Simulation summary

Crystal & Space group & Functional & Remark & Energy of mixing from Co5Al3 and Co5In3 in the Im-3m structure [meV/atom] \\
\hline
Co$_5$Al$_2$In & I4/mmm, tetragonal & PBEsol & doubtful: the cell and its end members may not have kept one structure & 57.76 \\